Calculated properties

## SiC in P-6m2
r2SCAN results
N(E) within ~0.2 eV of E<sub>F</sub>: 0.270 states/eV per atom
average v<sub>F</sub>: 11.25 10⁵ m/s

## GeLaPt<sub>2</sub>Si in Pmm2, No. 25
r2SCAN results
N(E) within ~0.2 eV of E<sub>F</sub>: 0.470 states/eV per atom

## O<sub>6</sub>SnSr<sub>2</sub>Ta in P4/mmm, No. 123, at a pressure of 10 GPa
PBE results
N(E) within ~0.2 eV of E<sub>F</sub>: 0.252 states/eV per atom

## MoNbTe<sub>4</sub> in P-6m2, No. 187
PBE results
N(E) within ~0.2 eV of E<sub>F</sub>: 0.551 states/eV per atom

## SrMnCoAs2 in I-4m2, +1.6% biaxial strain in the (001) plane
RPBE results
N(E) within ~0.2 eV of E<sub>F</sub>: 0.560 states/eV per atom

## CsNSe in Amm2, No. 38
PBEsol results
N(E) within ~0.2 eV of E<sub>F</sub>: 0.814 states/eV per atom
average v<sub>F</sub>: 3.398 10⁵ m/s

## Hg<sub>2</sub>La in P6/mmm, No. 191
revPBE results
N(E) within ~0.2 eV of E<sub>F</sub>: 0.763 states/eV per atom
average v<sub>F</sub>: 5.074 10⁵ m/s

## AgIn in P3m1, No. 156, under biaxial strain of +2.4% in the (0001) plane
PBEsol results
remark: doubtful: the k-mesh, or the interpolation on it, may be too coarse
N(E) within ~0.2 eV of E<sub>F</sub>: 0.341 states/eV per atom

## ordered Ba<sub>0.5</sub>Ca<sub>0.5</sub>CrO<sub>3</sub> in P4/mmm, No. 123, under biaxial strain of -3% in the (001) plane
PBE results
remark: not the ground state
N(E) within ~0.2 eV of E<sub>F</sub>: 0.569 states/eV per atom
spin polarisation near the Fermi level: 99.11 %

## cubic CaNbO<sub>3</sub>
PW91 results
N(E) within ~0.2 eV of E<sub>F</sub>: 0.248 states/eV per atom

## NiAs-type CuSn, -3% [0001] uniaxial strain
PBE results
N(E) within ~0.2 eV of E<sub>F</sub>: 0.315 states/eV per atom
average v<sub>F</sub>: 11.74 10⁵ m/s

## ordered Sn<sub>0.6</sub>Ge<sub>0.4</sub> in P4/mbm, No. 127, +0.5% [110] uniaxial strain
r2SCAN results
N(E) within ~0.2 eV of E<sub>F</sub>: 0.431 states/eV per atom
strain energy per atom: -0.031 meV/atom
uniaxial normal stress (compression negative): 0.035 GPa

## CNb<sub>3</sub>O<sub>3</sub>Ta in R3m, No. 160, at the lattice parameters of TaNb<sub>3</sub>CN<sub>3</sub>
PBEsol results
N(E) within ~0.2 eV of E<sub>F</sub>: 0.553 states/eV per atom

## CHfSiTi in R3m, No. 160
PBEsol results
N(E) within ~0.2 eV of E<sub>F</sub>: 0.406 states/eV per atom
average v<sub>F</sub>: 4.709 10⁵ m/s

## ordered Si<sub>0.5</sub>Sn<sub>0.5</sub> in P-3m1, No. 164
r²SCAN+rVV10 results
N(E) within ~0.2 eV of E<sub>F</sub>: 0.234 states/eV per atom

## S<sub>2</sub>Te<sub>2</sub>WZr in P-6m2, No. 187, under biaxial strain of +1.5% in the (0001) plane
PBE results
N(E) within ~0.2 eV of E<sub>F</sub>: 0.493 states/eV per atom

## AgAl<sub>6</sub>Cu in P4/mmm, No. 123, under biaxial strain of +1.6% in the (001) plane
LDA results
N(E) within ~0.2 eV of E<sub>F</sub>: 0.371 states/eV per atom
strain energy per atom: 4.583 meV/atom
average of the two in-plane principal stresses (tension taken as positive): 2.824 GPa

## MoN<sub>4</sub>Ti<sub>2</sub>Zr in R3m, No. 160, at a pressure of 4.5 GPa
revPBE results
N(E) within ~0.2 eV of E<sub>F</sub>: 0.454 states/eV per atom

## ordered Sn<sub>0.25</sub>Ge<sub>0.625</sub>Si<sub>0.125</sub> in R3m, No. 160, under biaxial strain of -2% in the (0001) plane
PBEsol results
N(E) within ~0.2 eV of E<sub>F</sub>: 0.188 states/eV per atom

## ilmenite-type manganese metastannate, +2.25% [11-20]/[0001] shear strain
PBEsol results
remark: not the ground state; doubtful
N(E) within ~0.2 eV of E<sub>F</sub>: 0.037 states/eV per atom
spin polarisation near the Fermi level: 86.10 %

## AsPdSe in Immm, No. 71
r²SCAN+rVV10 results
N(E) within ~0.2 eV of E<sub>F</sub>: 0.517 states/eV per atom

## BaO<sub>2</sub>SeSn in P4/mmm, No. 123
r2SCAN results
remark: doubtful
N(E) within ~0.2 eV of E<sub>F</sub>: 0.102 states/eV per atom

## CoFe<sub>7</sub> in Im-3m, No. 229
PBE results
N(E) within ~0.2 eV of E<sub>F</sub>: 0.764 states/eV per atom
spin polarisation near the Fermi level: 31.98 %
largest single-site spin moment (m<sub>max</sub>): 2.469 μ_B

## ordered Sc<sub>2</sub>FeIn<sub>0.5</sub>Al<sub>0.5</sub> in Pmmm, No. 47
PW91 results
N(E) within ~0.2 eV of E<sub>F</sub>: 0.374 states/eV per atom

## MnFe2Pt in Pmm2, -3% uniaxial strain along [010]
LDA results
N(E) within ~0.2 eV of E<sub>F</sub>: 1.030 states/eV per atom
spin polarisation near the Fermi level: -8.53 %
largest single-site spin moment (m<sub>max</sub>): 3.137 μ_B

## ordered BiGa<sub>0.5</sub>In<sub>0.5</sub>Se<sub>3</sub> in P-6m2, No. 187
PBEsol results
remark: doubtful
N(E) within ~0.2 eV of E<sub>F</sub>: 0.094 states/eV per atom

## BCrFeP in Pmn2<sub>1</sub>, No. 31
PBE+D2 results
N(E) within ~0.2 eV of E<sub>F</sub>: 0.571 states/eV per atom
spin polarisation near the Fermi level: -33.87 %
largest single-site spin moment (m<sub>max</sub>): 1.147 μ_B

## Ga2Se2Te in R3m
PBE+D3(BJ) results
N(E) within ~0.2 eV of E<sub>F</sub>: 0.290 states/eV per atom

## lonsdaleite-type tin
PBE results
remark: doubtful
N(E) within ~0.2 eV of E<sub>F</sub>: 0.041 states/eV per atom

## hexagonal molybdenum phosphide, ε = -2.4% along [0001], all other strain components zero
LDA (VWN) results
N(E) within ~0.2 eV of E<sub>F</sub>: 0.388 states/eV per atom
average v<sub>F</sub>: 6.279 10⁵ m/s

## Sn4S5Te2Se, sheet
PBEsol results
N(E) within ~0.2 eV of E<sub>F</sub>: 0.172 states/eV per atom

## ordered PtSn<sub>0.5</sub>Si<sub>0.5</sub> in Pmn2<sub>1</sub>, No. 31
PBE results
N(E) within ~0.2 eV of E<sub>F</sub>: 0.281 states/eV per atom